Calculated properties

We ran GAM on the Ba₂Ga₃Si(112̄0) surface [P6̄m2, #187] (6.5 Å film) and found that its theoretical bandgap energy is 0.0 eV.
We ran r2SCAN+D3(BJ) on HgZnO2 [R-3m] and found that its theoretical bandgap energy is 1.1 eV.